Computed values

compound, space group, system, theory, result
RuB2 (ruthenium diboride), "Pmmn, orthorhombic", "Mg incorporated on the Ru sublattice (MgRu), 1 in 8", PBEsol, substitution energy E_sub 2.61 eV
LiHg11Se6Te6, "Cm, monoclinic", close pair, PBEsol, defect pairing energy (negative when pairing is favourable) 0.331 eV